Calculated properties

compound  space group  system  theory  result
Y3Pd2Zn9 intermetallic  Immm  (001) slab  r2SCAN  work function 3.38 eV
MgZn4S5  Cmc21  -  r2SCAN, an upper bound  depth of the polar well 152.5 meV per atom; barrier to reversing the polarisation 152.5 meV per atom